Calculated properties

formula; symmetry; method; result
K2MgTe2; Ibam, orthorhombic; hybrid DFT (HSE06); "theoretical direct band gap 3.41 eV; theoretical fundamental gap including spin–orbit effects 3.16 eV"
PbYBiZrO6; Pc; hybrid DFT (HSE06); theoretical direct band gap 2.87 eV
ordered In1.2Ga0.8Te5; C2/m, monoclinic; hybrid DFT (HSE06); "theoretical direct band gap 1.15 eV; theoretical fundamental gap including spin–orbit effects 0.94 eV"
AgInSi2As4; I-4, tetragonal; hybrid DFT (HSE06); "theoretical direct band gap 0.90 eV; theoretical fundamental gap including spin–orbit effects 0.85 eV"